Computed values

At the harmonic transition-state theory on rev-vdW-DF2 level, the surface reaction CH$_{3}$C(CH)CHC(CH$_{2}$)CH$_{3}$(ads) + O(ads) → CH$_{3}$C(CH)CHC(CH)CH$_{3}$(ads) + OH(ads) on Ru(10$\bar{1}$5) (remark: this method missed its lab check on barriers) shows a log10(k$_{f}$/s⁻¹) at 200 °C, per site at unit coverages of -2.2, a log10(k$_{f}$/s⁻¹) at 300 °C, per site at unit coverages of 0.5, a log10(k$_{f}$/s⁻¹) at 400 °C, per site at unit coverages of 2.3 and a log10 of the backward rate constant in site⁻¹ s⁻¹ at 300 °C and unit coverages of 1.1.